DFT results

Ta3NbRu4 (I4/mmm), at 12 GPa
functional: PBE
relative volume variation: -4.405 %